scalar-relativistic Hartree-Fock predicts that an isolated pair of neutral Rb and Tc atoms (lowest electronic state found, relative to the separate atoms) (remark: not checked against measurements) has an interaction potential at an internuclear distance of 1.4 Å of 40.64 eV, an interaction potential at an internuclear distance of 1.5 Å of 28.37 eV, an interaction potential at an internuclear distance of 1.6 Å of 19.96 eV, an interaction potential at an internuclear distance of 1.8 Å of 10.56 eV, an interaction potential at an internuclear distance of 2 Å of 6.091 eV and an interaction potential at an internuclear distance of 2.2 Å of 3.763 eV.
scalar-relativistic LDA predicts that the Se–Pb pair (neutral atoms, isolated) (lowest state found, referenced to the free atoms) (remark: not checked against measurements; lacks spin-orbit coupling, which matters here) has an interaction potential at an internuclear distance of 1.8 Å of 1.845 eV, an interaction potential at an internuclear distance of 2 Å of -3.168 eV and an interaction potential at an internuclear distance of 2.2 Å of -5.099 eV.